DFT results

Formula  Space group  Method  Shortest nearest-neighbor distance [angstrom]
monoclinic Ti4CN3  P2/c, monoclinic  DFT (r2SCAN)  2.096
HfPd2Au6  C2/m  DFT (r2SCAN)  2.820
monoclinic Sn2SrBa2Sb4  C2/m, monoclinic  DFT (r2SCAN)  2.963
monoclinic Al3Ga2AsSb4  Cm, monoclinic  hybrid DFT (HSE06)  2.475
monoclinic La3NTeSe  P21/m, monoclinic  DFT (r2SCAN)  2.254
monoclinic AlAg2  P21/m, monoclinic  DFT (r2SCAN)  2.724
monoclinic Sc2Te  C2/m, monoclinic  DFT (PBEsol)  2.862
monoclinic CuPt5  C2/m, monoclinic  DFT (r2SCAN)  2.694